Simulation summary

gersdorffite-P213 (nickel arsenide sulfide), (110) surface plane, S-terminated, with Ni2AsS beneath
functional: r²SCAN
outward shift δz of outer S atoms with respect to mid-slab: -0.18 Å

U2SbN2 (I4/mmm), (103) surface, ending in N over U2Sb
functional: r²SCAN
outward shift δz of outer N atoms with respect to mid-slab: -0.04 Å

titanium diantimonide (TiSb2) (#140), (100) surface plane, Sb-terminated, with Ti beneath
functional: r²SCAN
outward shift δz of outer Sb atoms with respect to mid-slab: 0.07 Å

SrInF5 (strontium indium fluoride) (#15), (11-2) surface plane, F-terminated, with F and F beneath
functional: r²SCAN
outward shift δz of outer F atoms with respect to mid-slab: -0.07 Å

C12H16CuN4O4 (P21/c), (011) surface, ending in H over 4 H (out of CH4), C (out of CH4) and C2H
functional: r2SCAN+rVV10
outward shift δz of outer H atoms with respect to mid-slab: -0.16 Å

Y6PdTe2 (Pnma), (101) surface, ending in Y over Y and Y
functional: r2SCAN+rVV10
outward shift δz of outer Y atoms with respect to mid-slab: -0.08 Å

K6CdO4 (P63mc), (11-20) surface, ending in K (out of KO) over O (out of KO) and K
functional: r²SCAN
outward shift δz of outer K atoms with respect to mid-slab: -0.08 Å

Ba2Zn2Bi2O (barium zinc bismuth oxide) (#194), (10-10) surface plane, terminated by Ba (out of 4 Ba), with Zn2O (out of Zn2Bi2O), 2 Bi (out of Zn2Bi2O), 3 Ba (out of 4 Ba) and Zn2Bi2O beneath
functional: r2SCAN+rVV10
outward shift δz of outer Ba atoms with respect to mid-slab: -0.04 Å

Ni2Si3 (nickel silicide) (#194), (10-10) surface plane, terminated by half a layer of Si, with NiSi beneath
functional: r²SCAN
outward shift δz of outer Si atoms with respect to mid-slab: -0.49 Å

Cs2ReO3Cl3 (#62), (100) surface plane, Cs-terminated, with O beneath
functional: r2SCAN+rVV10
outward shift δz of outer Cs atoms with respect to mid-slab: -0.13 Å

BeAs2 (beryllium arsenide) (#15), (001) surface plane, BeAs-terminated, with 2 As beneath
functional: r²SCAN
outward shift δz of outer Be atoms with respect to mid-slab: -0.39 Å
outward shift δz of outer As atoms with respect to mid-slab: 0.03 Å

alpha-manganese(IV) fluoride, (211) surface plane, F-terminated, with F and 3 F beneath
functional: r2SCAN+U
outward shift δz of outer F atoms with respect to mid-slab: 0.18 Å